compound; system; theory; remark; result
cyclo[CH(SiI)CHCHCHCH](a) → Cp(a) + SiI(a) step on a Mo5Si3(110) slab with Si termination; -; harmonic transition-state theory on r2SCAN+rVV10//rev-vdW-DF2; "the same calculation in rev-vdW-DF2 missed its lab check on barriers; the barrier may be far too high, as the path may not begin at the reactant's lowest pose"; log10 of the reverse rate constant in s⁻¹ at 300 °C, per site at unit coverages 8.8
first intermediate in the aqueous cleavage of the Ga-O bond of Ga(OH)2(H2O)-OSi(OH)3 (a cluster model of a silicate of Ga) by H3PO4; "3 further explicit waters, etchant at 1 mol/L, a path on which the metal first binds the new group; at this point: with the bond whole and a new group other than water on the metal"; ωB97M-V/SMD//B3LYP-D4; -; "WBI of the Ga–O bond to the leaving group 0.61; IAO-derived charge of the gallium center 1.36 e; IAO charge on the leaving O -1.02 e"